Calculated properties

According to r2SCAN+rVV10, a surface O atom (bonded to 2 Ti; 1.4 Å below the adsorbate-free surface's top heavy atom) beside intact adsorbed butanal on hydroxylated anatase TiO2(001), with 4.7 terminal OH per nm² (coverage 0.78 per nm²) (remark: the real surface's full reconstruction is left out; at best metastable, as a reacted form is lower; a bond of the surface opens) has a shortest bond length O-Ti of 1.71 Å and a longest bond length O-Ti of 1.96 Å.